Simulation summary

(110)-oriented NbPdGa surface (space group I4mm), t_film = 12.3 Å by PET-MAD-S 1.6 (machine-learned potential) -> E_surf 1.9 J/m2
YCuAs2 (space group I4/mmm), (100) surface, 9.6 Å film by r2SCAN -> E_surf 1.2 J/m2
(100)-oriented Pb4SnS5 surface (space group I4/m), t_film = 13.9 Å by HSE06 -> E_surf 0.3 J/m2
(10-11)-oriented Fe3GaAl surface (space group R-3m), t_film = 8.3 Å by PBEsol -> E_surf 2.1 J/m2
Be2Y2SiO7 (space group P-421m), (100) surface, 3.6 Å film by SevenNet-0 (machine-learned potential) -> E_surf 1.1 J/m2
(11-20)-oriented AgCu6 surface (space group R-3), t_film = 10.2 Å by r²SCAN+SOC (remark: doubtful: it includes the strain energy of another functional's geometry) -> E_surf 1.6 J/m2
(11-20)-oriented Cs2AgAuTe2 surface (space group P-6m2), t_film = 7.1 Å by LDA (remark: doubtful: it includes the strain energy of another functional's geometry) -> E_surf 0.4 J/m2
(110)-oriented TaAuAg surface (space group P4/nmm), t_film = 4.0 Å by HSE06 (remark: doubtful: it includes the strain energy of another functional's geometry) -> E_surf 1.6 J/m2
(100)-oriented Y3PSb2 surface (space group I4/mmm), t_film = 8.4 Å by PBEsol -> E_surf 1.2 J/m2
(11-20)-oriented CaSn2Te3 surface (space group P-3m1), t_film = 6.7 Å by HSE06 -> E_surf 0.5 J/m2
(110)-oriented rock salt ScSe surface, t_film = 9.5 Å by BEEF-vdW (remark: doubtful: it includes the strain energy of another functional's geometry) -> E_surf 0.8 J/m2
(0001)-oriented Zn4Al3 surface (space group P63/m), t_film = 11.5 Å by r2SCAN (remark: doubtful) -> E_surf 0.6 J/m2
CsTlZn2Sb2 (space group P-3m1), (11-20) surface, 9.0 Å film by r2SCAN -> E_surf 0.4 J/m2
(010)-oriented Sc3TaNb2C6 surface (space group C2/m), t_film = 14.3 Å by PBEsol -> E_surf 3.2 J/m2
(100)-oriented K2PtSb2 surface (space group Cmcm), t_film = 13.8 Å by HSE06 -> E_surf 0.1 J/m2
(110)-oriented La4CuZn surface (space group P4/mmm), t_film = 7.9 Å by r2SCAN -> E_surf 0.7 J/m2